Calculated properties

HSE06 ΔSCF on r2SCAN+rVV10 geometries predicts that a surface Si atom (bonded to O and 2 C, and to O of the adsorbate; 1.9 Å below the adsorbate-free surface's top heavy atom) beside reacted benzaldehyde (turned into C8H9O (with CH3 from the slab, on Si)) on amorphous SiO2 terminated with 2.1 OSiMe3 and 2.1 OH per nm² (coverage 0.69 per nm²) (remark: its lab check passed, but had no case like this; one small patch, and a learned potential made the glass; the surface is metastable, as it has a lower form; other products may be lower) has a Si 2p3/2 binding energy (referenced to the vacuum level of the adsorbate-free surface, calibrated to one measured line) of 106.52 eV and a Si 2p3/2 CLS relative to the substrate component of -1.91 eV.
r2SCAN ΔSCF on r2SCAN+rVV10 geometries predicts that a surface Ti atom (bonded to 5 O, and to O of the adsorbate; 1.6 Å below the adsorbate-free surface's top heavy atom; one of 3 alike) beside intact adsorbed Hf(OMe)4 on hydroxylated anatase TiO2(001), with 4.7 terminal OH per nm² (coverage 0.78 per nm²) (remark: its lab check passed, but had no case like this; the real surface's full reconstruction is left out; less sure for a transition metal in a compound) has a Ti 2p3/2 CLS relative to the substrate component of -0.10 eV, a Ti 2p3/2 initial-state shift vs. the substrate line of -0.15 eV and a final-state (screening) contribution to the Ti 2p3/2 binding energy shift from the substrate line of 0.05 eV.
HSE06 ΔSCF on r2SCAN+rVV10 geometries gives a Mo atom (bonded to 2 O and 2 Cl, and to O of the surface) of intact adsorbed MoO2Cl2 on AlN(0001) with H2O adsorbed on a quarter of the first-layer Al atoms and OH on all the others (coverage 1.00 per nm²) (remark: not checked against measurements; the slab has an unscreened polarization field; the surface is metastable, as it has a lower form; less sure, as electrons probably drifted into a level that the hole pulls down; less sure for a transition metal in a compound) a Mo 3d5/2 core-level shift relative to Mo bonded to 2 O and 2 Cl in gas-phase MoO2Cl2 of -1.76 eV.
HSE06 on r2SCAN geometries gives an In atom (bonded to 5 O at 2.07 to 2.20 Å) in amorphous In-Zn oxide (In:Zn = 5:1) (defect-free, quenched sample 6) (remark: such values missed their lab check, which had only other elements; a learned potential made the glass) a quadrupole coupling constant C_Q of ¹¹⁵In of -150 MHz.
transition-state theory with Eckart tunneling on PBE0-D3(BJ)//ωB97X-D3(BJ) gives the gas-phase silylation Ta(N(CH3)2)5 + Si2H6 → Ta(N(CH3)2)4(SiH3) + SiH3N(CH3)2 (remark: not checked against measurements) a log10 of the high-pressure-limit rate constant (cm³ molecule⁻¹ s⁻¹) at 100 °C of -31.1, a log10 of the high-pressure-limit rate constant (cm³ molecule⁻¹ s⁻¹) at 200 °C of -28.2, a log10 of the high-pressure-limit rate constant (cm³ molecule⁻¹ s⁻¹) at 300 °C of -26.2 and a log10 of the high-pressure-limit rate constant (cm³ molecule⁻¹ s⁻¹) at 400 °C of -24.8.
r²SCAN gives Ni3Sn4 (No. 12) (Ni3Sn4-type structure, axes b < c < a, β = 105°, in shear on (100) along [010], other stresses relaxed) a strain energy at 1.4% shear strain of 0.6 meV per atom, a strain energy at 3.5% shear strain of 3.7 meV per atom, a strain energy at 7% shear strain of 14.6 meV per atom, a strain energy at 10.5% shear strain of 32.4 meV per atom, a strain energy at 14% shear strain of 56.3 meV per atom and a strain energy at 17.5% shear strain of 85.3 meV per atom.
r2SCAN+rVV10 gives GaN(0001) (initially 0.75 ML NH2 + 0.25 ML NH3 filling the Ga top sites) with 8.6 Br atoms per nm² in place of NH2 (1.05 nm² cell) (remark: a rebuilt layer, which a real surface needn't reach; the polar slab has an unscreened field) a change in vacuum level on surface modification, aligned to the potential in the slab interior of 2.64 eV.
RPBE on r2SCAN geometries predicts that vacancy-mediated migration of Ca in rhodium monosilicide (No. 62) (on Si's site, paired with a vacancy of Si, axes b < a < c, rich limits set by the pure elements or spontaneous vacancies, ignoring other compounds) (remark: the same calculation in r2SCAN missed its lab check; an upper bound; diffusion in real samples may be far faster) has a diffusion activation energy at the equilibrium vacancy concentration under Rh-rich conditions of 1.87 eV and a diffusion activation energy at the equilibrium vacancy concentration under Si-rich conditions of 3.45 eV.
r²SCAN predicts that the 36 Zn atoms in amorphous gallium zinc oxide with an atomic Ga:Zn ratio of 1:1 (defect-free, quenched sample 6) (remark: not checked against measurements; a learned potential made the glass) has an initial-state Zn 1s XPS shift (std. dev. over atoms) of 0.25 eV, a lowest initial-state Zn 1s core-level shift (CLS) with respect to the mean binding energy of -0.42 eV and a largest upward shift of the Zn 1s core-level binding energy from its site-averaged value (initial-state model) of 0.81 eV.
RPBE at r2SCAN's lattice predicts that the complex formed by the H interstitial and B-site C in c-boron nitride (charge 0, C3v symmetry) has a carbon–hydrogen bond distance in the defect center of 1.086 angstrom.
optB88-vdW//rev-vdW-DF2 gives incoming I atom adsorbed on Ru(0001) with 2.9 CH2CHCH2 per nm² already on the surface (1.02 nm² cell) (remark: the same calculation in rev-vdW-DF2 missed its lab check on clean surfaces) an adsorption energy ΔE_ads (exothermic negative) of -3.58 eV and an E_ads − E_ads(clean surface), positive if weaker of 0.03 eV.
r²SCAN gives a single N atom inserted into amorphous Ta4N (mean over cells, at the most stable site) (remark: a learned potential made the glass) a shortest N–host distance of 2.10 angstrom and a N coordination number of 5.7.
r2SCAN+rVV10 predicts that the reaction O-H* + SiMe3(NHSiMe3) → O-SiMe3* + SiMe3(NH2) (first ligand exchange) on amorphous InGaZnO4 with a surface OH density of 6.9 nm⁻² (1.16 nm² cell) (remark: this method missed its lab check on barriers; one patch of a glass that a learned potential made) has a barrier height ΔE‡ referenced to the adsorbed reactant state of 1.13 eV, an E(TS) − E(separated reactants) of -0.23 eV, a reverse barrier height measured from the adsorbed product state of 1.79 eV and an overall barrier E_b (biggest climb from any state to a downstream state, up to and including desorption) of 1.27 eV.
r2SCAN+rVV10 on r2SCAN geometries predicts that the recoil ejection of F from the surface of ZrO2(-111) (monoclinic, fluorinated, 18.0 F/nm²) (kick 25° from the outward normal at a random open azimuth to the F atom, which has 1 F-Zr bond to the surface and is outermost, 1.33 nm² cell at 0 K) (remark: not checked against measurements) has a vertical dissociation energy for removing a neutral fluorine atom at fixed geometry of 6.68 eV.
optB86b-vdW on r2SCAN geometries gives Fe in solid solution in molybdenum mononitride (No. 62) (rich limits set by the pure elements or spontaneous vacancies, ignoring other compounds) (remark: not checked against measurements; the perfect host can distort, which makes this less sure; this route is in doubt) a Q_int (equilibrium, Mo-rich, from the most stable site) of 5.95 eV and a Q_int (equilibrium, N-rich, from the most stable site) of 7.03 eV.
HSE06 on r2SCAN+rVV10 geometries gives Sr-doped m-Hf0.25Zr0.75O2 (P21/c), 6.25 cat% Sr, with 3.12% compensating O vacancies (stress-free, one quasi-random Zr23Hf7Sr2O62 cell) (remark: not checked against measurements) a highest occupied level relative to that of the polar Pca2_1 phase, aligned at the anions of -0.01 eV and a conduction-band offset relative to the polar Pca21 phase (anion-aligned) of 0.11 eV.
r2SCAN with HSE06 band edges + a polaron self-interaction correction gives interstitial Pd in cubic SrTiO3 (Pm-3m) (remark: a lower state may be missing) a zero-phonon energy for hole capture at a centre of charge +1 of 2.49 eV, a Franck–Condon shift for hole capture at charge +1 of 1.02 eV, a mean phonon energy of the q → q + 1 hole-capture transition with q = +1 of 61 meV, a lower limit of the Huang-Rhys parameter for hole capture at q = +1 of 16.6, a classical barrier ΔE_b for non-radiative hole capture in the +1 charge state of 0.53 eV and a PL band width W(300 K) for hole capture by the +1 state of 0.65 eV.
RPBE predicts that strontium difluoride (No. 225) (fluorite-type structure, in shear on (001) along [110], other stresses relaxed) has a true shear stress at a shear strain of 1.4% of 0.33 GPa, a true shear stress at a shear strain of 3.5% of 0.81 GPa, a true shear stress at a shear strain of 7% of 1.58 GPa, a true shear stress at a shear strain of 10.5% of 2.29 GPa, a true shear stress at a shear strain of 14% of 2.89 GPa and a true shear stress at a shear strain of 17.5% of 3.32 GPa.
HSE06 ΔSCF on r2SCAN+rVV10 geometries predicts that a C atom (in C2H3O2; bonded to 2 O and C) of the adsorbed product of the step OH* + AcOH → OAc* + H2O on hydroxylated rutile SnO2(110) with 4.7 terminal and 4.7 bridging OH per nm² (coverage 0.78 per nm²) (remark: its lab check passed, but had no case like this; the product may have lower forms) has a C 1s binding energy (referenced to the vacuum level of the adsorbate-free surface, calibrated to one measured line) of 294.22 eV.
ωB97M-V/C-PCM//B3LYP-D4 predicts that HF-mediated In–O bond scission in [In(OH)3–OSi(OH)3]⁻ (In silicate cluster model) in water (3 further explicit waters, etchant at 1 mol/L, an alternative to the lowest path found, a path on which the metal first binds the new group) (remark: this method missed its lab check; the metal has fewer neighbors than in many solids, so may react far more easily than its film; the metal may hold too few waters; ωB97M-V's barriers on metals are below measured ones; forms with a further bridge, which can be much lower, were left out) has an activation free energy at 25 °C (largest rise from the reactants or any earlier minimum) of 39.9 kJ/mol.
one-shot HSE06 on r2SCAN+rVV10 orbitals and geometries predicts that a free-standing (-101) slab of monoclinic (P21/c) HfO2 with 8 cation layers (with 3 NH3 taken up on each face per 35 Å² cell) (remark: not checked against measurements; some molecules are loosely bound and turn easily; sensitive to the arrangement of H; the k-mesh can miss a band edge) has an ionisation energy (mean of both faces) of 5.33 eV and an electron affinity χ (two-surface average) of 0.72 eV.
binary-encounter-Bethe (BEB) theory on G0W0 levels//ωB97X-D3(BJ) gives gaseous Si(OMe)3(OtBu) (name: (tert-butoxy)trimethoxysilane) (remark: not checked against measurements) an electron energy at which the ionization cross section peaks of 80 eV.
RPBE on rescaled r2SCAN geometries gives Cl_i diffusion in vanadium aluminium carbide (No. 194) (remark: not checked against measurements) a migration energy for three-dimensional diffusion excluding zero-point energy of 4.52 eV and a ZPE-corrected 3D migration barrier (ZPE from r2SCAN) of 4.52 eV.
ωB97M-V//ωB97X-D3(BJ) predicts that an intermediate of the gas-phase reaction Ru(C2H5)Cp(CO)2 + Si(OH)(OSiH3)3 → Ru(C2H5)(OH)(CO)2 + Si(OSiH3)3(cyclo[CHCHCHCHCH]) (singlet, with both the old and the new bonds; second reactant: a molecular model of a lone silanol; surface modeled: silica) (remark: not checked against measurements) has a ΔH_298 with respect to the isolated reactants of 123.8 kJ/mol.
HSE06 on r2SCAN geometries gives an O atom (bonded to 1 In and 2 Ga; 2.58 Å from the defect) at interstitial H (charge -1; as H on metal; nearest metals Ga at 1.5 Å, Ga at 2.6 Å, Ga at 2.6 Å, In at 2.9 Å and Zn at 3.2 Å) in amorphous In-Ga-Zn oxide (In:Ga:Zn = 1:4:1) (remark: such values missed their lab check; a learned potential made the glass; usually not the lowest form at this charge; includes a lasting rearrangement of the glass) a ¹⁷O quadrupole coupling constant (C_Q) of 5.45 MHz.
B2GP-PLYP-D3(BJ)//ωB97X-D3(BJ) predicts that gaseous Zr(GeH3)(NMe2)3 (name: tris(dimethylamido)(germyl)zirconium) (remark: not checked against measurements) has a vertical ionisation energy (VIE) of 7.87 eV, an adiabatic ionization energy (AIE) of 7.20 eV, an EA_adiab of -0.01 eV and a VDE of the anion of 0.49 eV.
HSE06 ΔSCF gives a Ga atom (bonded to 1 O at 1.91 Å, 2 N at 1.92 to 1.93 Å and 1 F at 1.95 Å; bonded to the added F; 0.6 Å into the GaN from the interface at the Ga face (0001) of GaN) at an N vacancy with added F (charge 0; 0.4 Å into the GaN from the interface at the Ga face (0001) of GaN) in a stack of Al2O3/GaN(0001) (remark: atoms' shifts narrowly missed their lab check; one small model of the interface; the glass has partly ordered) a ΔBE (Ga 2p, same atom, with defect minus without) of 0.70 eV.
HSE06 on r2SCAN geometries gives a Zn atom (with a share of the trapped electrons; neighbours O at 1.96, 1.97 and 2.18 Å; nearest metal Zn at 2.51 Å; 1.55 Å from the defect) at an O vacancy with one H 2.1 Å away (charge -1; as H on metal; the missing O was bonded to 1 In and 3 Zn; the metals nearest to the vacant site are Zn at 1.6 Å, Zn at 1.9 Å, In at 2.0 Å, Zn at 2.7 Å and Zn at 3.3 Å) in amorphous In-Ga-Zn oxide (In:Ga:Zn = 3:1:1) (remark: such values missed their lab check; a learned potential made the glass; it may ionize in a larger cell; metals trap two of the electrons, and in HSE06 such forms are almost never as stable as charge +1) a ⁶⁷Zn NQCC (C_Q) of 20.2 MHz and a quadrupolar asymmetry parameter η_Q of 0.15.
r²SCAN gives an O atom (bonded to 1 Ga and 3 Zn at 1.87 to 2.05 Å) in amorphous gallium zinc oxide with an atomic Ga:Zn ratio of 2:1 (defect-free, quenched sample 4) (remark: such values missed their lab check; a learned potential made the glass; the sign means little, as η is near 1) a ¹⁷O quadrupole coupling constant (C_Q) of 1.78 MHz and a quadrupolar asymmetry parameter η_Q of 1.
DD-r2SCAN gives the complex formed by Ga-site Zn and Sb-site Te in gallium(III) antimonide (in its lowest form at each charge) (remark: not checked against measurements) a lowest principal value of the force dipole tensor at defect charge q = 0 (positive when it dilates the crystal) of 0.3 eV, a second-largest principal component of the elastic dipole tensor for charge state 0 (positive if the defect expands the lattice) of 0.6 eV and a highest principal component of the elastic dipole tensor, P_max (charge state 0, positive for expansion of the host) of 0.6 eV.
rev-vdW-DF2 gives Si2H6(a) → SiH3SiH2(a) + H(a) on the Ir(211) surface with a preadsorbed fluorine density of 12.8 atoms/nm² (1.09 nm² cell) (remark: the layer rearranges into a higher form than its reference, and a lower one may exist; the barrier may be too low, as DFT didn't follow the whole path; an earlier saddle may be higher) a transition-state Si–H bond length for the bond being broken of 2.38 angstrom, a magnitude of the imaginary vibrational wavenumber at the saddle point, slab kept rigid of 377 cm⁻¹, a Bader charge on the adsorbate in the transition state (net) of 0.97 e and a ZPVE correction to the forward barrier height of -0.07 eV.
r²SCAN gives an O atom (bonded to 3 In and 1 Ga; 3.14 Å from the defect) at interstitial H (charge -1; as H on metal; nearest metals In at 1.8 Å, In at 2.7 Å, Zn at 2.8 Å, Zn at 2.9 Å and Zn at 3.5 Å) in amorphous In-Ga-Zn oxide (In:Ga:Zn = 2:1:1) (remark: not checked against measurements; a learned potential made the glass; usually not the lowest form at this charge; without the cell's charged background, about 0.2 eV higher per unit of positive charge; with the core hole its sign may differ) an O 1s binding energy shift without final-state effects, relative to the O average in the defect-free film of 0.27 eV and a defect-induced initial-state shift in the O 1s binding energy of the same atom of -0.12 eV.